Computed values

B2AsP [I-42d] / HSE06+D3 / computed energy gap: 1.83 eV